First-principles data

| crystal | space group | case | theory | lowest direct E$_g$^QP (G0W0 from r2SCAN) [eV] | minimum direct gap minus fundamental gap from G0W0 on top of r2SCAN [eV] |
|---|---|---|---|---|---|
| Zr$_3$Ni$_3$Sb$_4$ | I-43d | start: r²SCAN | G0W0@r²SCAN | 0.98 | 0.18 |
| Tl4Ge8S3 | P-3m1 | start: r²SCAN | G0W0@r²SCAN | 0.82 | 0.00 |